compound  symmetry  functional  mean atomic spin moment of iron including its induced spin density [μ_B]
BaFeAgP  P4/nmm  DFT (r2SCAN)  2.51